DFT results

Q: What does r²SCAN give for SrAgAu2Al2 [P-3m1]?
A: The Au–Al nearest-neighbor distance is 2.57 angstrom, the Ag–Al nearest-neighbor distance is 2.82 angstrom and the Sr–Au nearest-neighbor distance is 3.38 angstrom.

Task: estimate the r²SCAN+rVV10 result for In<sub>3</sub>Se<sub>4</sub> [R-3m].
Answer: In–Se nearest-neighbor distance 2.65 angstrom